According to r2SCAN ΔSCF on r2SCAN+rVV10 geometries, a surface Cu atom (bonded to 8 Cu, and to N of the adsorbate; 0.1 Å above the adsorbate-free surface's top heavy atom) beside reacted N2O (split into N2 (on Cu) and O (on Cu)) on bare Cu(100) (coverage 0.99 per nm²) (remark: other products may be lower) has a Cu 2p3/2 core-level binding energy relative to EF (calibrated against one experimental peak) of 932.82 eV, a XPS chemical shift of Cu 2p3/2 from the substrate component of 0.01 eV, an initial-state Cu 2p3/2 chemical shift referenced to the substrate signal of 0.01 eV and a ΔBE_final(Cu 2p3/2) vs. substrate peak of 0.00 eV.